W on Hf's site near the interface of amorphous HfO2 on monolayer WS2, 2.2 Å into the amorphous HfO2 from interface 1, at a site bonded to 7 O by HSE06+D3(BJ) (remark: one site in one model; its depth differs with its charge) => net spin moment (charge state +1) 1 μB, length of the W atom's shortest bond, to O (charge state +1) 1.803 Å, intrinsic atomic orbital (IAO) charge of the W atom (charge state +1) 1.78 e, largest Hirshfeld spin of one atom, on W (charge state +1) 0.74 μB